Calculated properties

Q: What does DFT (r2SCAN) give for GaAl3B2As6 (space group P3m1)?
A: The average volume per atom is 19.8 Å^3/atom.

Task: estimate the DFT (LDA) result for LiNa2Sb (space group No. 216).
Answer: electron effective mass m* 0.26 m0

Q: What does DFT (r2SCAN) give for AlGa3N2As2 (space group No. 8) (remark: without LO-TO splitting)?
A: The highest phonon wavenumber at q = 0 (without LO–TO splitting) is 563 cm^-1.

Task: estimate the PET-MAD-S 1.6 (machine-learned potential) result for AgSF6 (space group Fm-3m) (remark: without LO-TO splitting).
Answer: highest phonon wavenumber at q = 0 (without LO–TO splitting) 568 cm^-1